Task: estimate the DFT (r2SCAN) result for Eu(CO3)F in C2.
Answer: Eu 5d PDOS per atom integrated over occupied states 1.0, centre of gravity of the occupied Eu 5d states with respect to the top of the valence band -4.23 eV, Eu 4f PDOS per atom integrated over occupied states 6.2, centre of gravity of the occupied Eu 4f states with respect to the top of the valence band -0.99 eV, C 2p PDOS per atom integrated over occupied states 1.4 and centre of gravity of the occupied C 2p states with respect to the top of the valence band -6.11 eV

Task: estimate the r2SCAN+rVV10 shifted to the HSE06 gap result for monoclinic AcLaNa2Se4 in No. 10.
Answer: direct absorption onset at α = 1 μm⁻¹ 3.37 eV, calculated excess of the optical onset over the energy gap 0.48 eV, direct absorption onset at α = 10 μm⁻¹ 3.47 eV, direct-transition absorption coefficient α(589 nm) 0.00 per μm and ideal solar cell efficiency η (thickness L = 0.5 μm, direct absorption) 1.6 %